DFT results

With HSE, we obtain for GdVO4 (I41/a) an electronic permittivity of 4.40, a refractive index of 2.10, a birefringence of 0.081, a reflectance below the gap of 0.126 and an electronic polarisability of 9.27 Å³ per formula unit. With HSE, we obtain for orthorhombic SiP₂ (Pbam) an electronic permittivity of 8.17, a refractive index of 2.86, a birefringence of 0.513, a reflectance below the gap of 0.232 and an electronic polarisability of 10.4 Å³ per formula unit. Calculations on BaSr3Mn4O12 (P-6m2) with HSE yield an electronic permittivity of 5.35, a refractive index of 2.31, a birefringence of 0.304, a reflectance below the gap of 0.157 and an electronic polarisability of 33.8 Å³ per formula unit. With HSE, we obtain for CuMnPdO₄ (Imma) an electronic permittivity of 10.8, a refractive index of 3.28, a birefringence of 0.492, a reflectance below the gap of 0.284 and an electronic polarisability of 14.0 Å³ per formula unit.